{"formula": "cubic ruthenium diselenide", "xc": "DFT-PBEsol", "remark": "without LO-TO splitting", "top zone-centre optical mode [1/cm]": 283}
{"formula": "Ag3Ni3Sn2", "sg": "Pmm2", "xc": "PET-OMat-S (machine-learned potential)", "remark": "without LO-TO splitting", "top zone-centre optical mode [1/cm]": 201}
{"formula": "Sn2CGe", "sg": "R3m", "xc": "PET-MAD-S 1.6 (machine-learned potential)", "remark": "without LO-TO splitting", "top zone-centre optical mode [1/cm]": 556}
{"formula": "Ba2NbZrO6", "sg": "P4/mmm", "xc": "SevenNet-0 (machine-learned potential)", "remark": "without LO-TO splitting", "top zone-centre optical mode [1/cm]": 583}